Simulation summary

B2 silver monofluoride(100) (terminated by half a layer of F, with Ag beneath) was studied in r2SCAN, where its isotropic part of the surface stress tensor (positive for tension) equals -0.1 N/m.
Within r2SCAN, LiInNb3Cl9(001) (P-1) (In-terminated, with Cl beneath) is found to have an isotropic part of the surface stress tensor (positive for tension) of -0.2 N/m.